Calculations on electrons in LaTe2 [Pma2] with HSE06 + SOC yield an absolute Seebeck coefficient S(T = 600 K) at doping level N = 1e+18 cm⁻³ of 105 μV K⁻¹, an absolute Seebeck coefficient S(T = 600 K) at doping level N = 1e+19 cm⁻³ of 99 μV K⁻¹, an absolute Seebeck coefficient S(T = 600 K) at doping level N = 1e+20 cm⁻³ of 1 μV K⁻¹ and an absolute Seebeck coefficient S(T = 600 K) at doping level N = 1e+21 cm⁻³ of -64 μV K⁻¹. With r2SCAN+rVV10, we obtain for BaSrSiSe4 [P2_1/m, No. 11] (remark: has imaginary modes; without LO-TO splitting) a highest-frequency Γ mode without LO–TO splitting of 442 cm-1.